DFT results

compound  space group  system  measured  method  remark  average electron effective mass [m_e]
tetragonal thiocarbamide  P-42₁m  -  -  LDA  -  1.63
orthorhombic C₆H₂Br₂N₂O  P2₁2₁2₁  pressurized to 1 GPa  -  HSE12s  -  2.99
trigonal RbLiPbF₆  P312  at the lattice parameters of RbLiGeF₆  -  r²SCAN  -  1.04
trigonal Pt₃Nb₂S₈  P-3m1  -  -  r²SCAN+rVV10  -  1.00
rhombohedral CaS₂C₂O₆F₆  R-3  under biaxial strain of -2.4% in the (0001) plane  -  r²SCAN+D3(BJ)  -  0.96
tetragonal SrPb₂SnTe₄  P4/mmm  shear strain of +0.75% between the [110] and [001] directions  -  HSE06  -  0.15
rhombohedral Na₂ZnSnCl₆  R3  -  -  WC  -  0.70
rhombohedral ytterbium oxide chloride  R-3m  -  -  LAK  -  1.28
monoclinic SnPt₂Se₆  C2/m  ε_[010] = +0.5%, uniaxial  -  rev-vdW-DF2  doubtful: the gap is so narrow that the bands may be inverted  0.38
trigonal Mg₃Pb₃Se₅Te  P3m1  -  -  r²SCAN  -  0.81
BaSrSn2Se4  P2/m  -  -  GLLB-SC  -  0.27
C12H30I4N2  C2/m  at 6 GPa  -  HLE17  -  1.90
monoclinic AlBr₂I  C2/m  -  -  rev-vdW-DF2  -  0.93
rhombohedral LiRhSe₂  R-3m  -  -  r²SCAN  doubtful  0.64
orthorhombic elemental nitrogen  Immm  -  -  LDA  -  1.97
Ag4SF2  I4/mmm  -  -  rev-vdW-DF2  -  0.47
monoclinic Ge₂ZnO₃  P2₁/m  -  -  HLE16  -  1.50
monoclinic SnGeSi₄N₈  Pm  ε_[100] = +0.5%, uniaxial  -  GFN1-xTB (tight binding)  -  1.50
monoclinic Cd₅HgS₃Te₃  Cm  under biaxial strain of -1.6% in the (001) plane  -  LAK  -  0.12
hexagonal cadmium(II) selenide  -  shear strain of +2.25% between the [0001] and [11-20] directions  unstrained CdSe (P63mc): electron mass = 0.13 m_e (mean value)  HSE06  -  0.11
hexagonal CaCdPH  P6₃mc  under biaxial strain of +2% in the (0001) plane  -  HSE06  doubtful  0.46
rhombohedral InAlO₃  R3c  -  -  r²SCAN  -  0.31
Mg5HgS4Te2  P3m1  -  -  TASK  -  0.33
trigonal Mg₂HgCdSe₄  P3  -  -  r²SCAN  -  0.13